First-principles data

- sodium tellurate(IV) (No. 14): r2SCAN0 theoretical widest gap near the Fermi level 5.521 eV, theoretical gap between filled and empty levels 5.521 eV
- magnesium lead sulfide (Mg3Pb4S7) (No. 166), neutral V_Mg (site 2 of 2), supercell of 42 atoms: r2SCAN+rVV10 theoretical widest gap near the Fermi level 0.409 eV, theoretical gap between filled and empty levels 0.000 eV